formula & case & functional & remark & result \\
\hline
a 6-layer stack of BN in Ab Ca Ab Ca Ab Bc stacking & sites lettered from the bottom, anions in capitals & r2SCAN+rVV10 & not checked against measurements & fraction of the VBM state localized on layer 6 from the bottom 0.00 %; EC(M) − E_vac,top -1.036 eV; layer 1 contribution to the CBM (layers counted from the bottom) 0.00 %; layer 2 contribution to the CBM (layers counted from the bottom) 1 %; layer 3 contribution to the CBM (layers counted from the bottom) 10 %; layer 4 contribution to the CBM (layers counted from the bottom) 22 % \\
6-layer stack of WSe₂ in AbA BcB AbA BcB CaC BcB stacking & site letters run upward through the stack, cations lowercase and anions uppercase & rev-vdW-DF2 with spin-orbit coupling & not checked against measurements & fraction of the VBM state localized on layer 6 from the bottom 9 %; conduction band minimum at 0.56 of the way along Γ–K relative to the top vacuum level -4.148 eV; layer 1 contribution to the CBM (layers counted from the bottom) 10 %; layer 2 contribution to the CBM (layers counted from the bottom) 21 %; layer 3 contribution to the CBM (layers counted from the bottom) 37 %; layer 4 contribution to the CBM (layers counted from the bottom) 22 % \\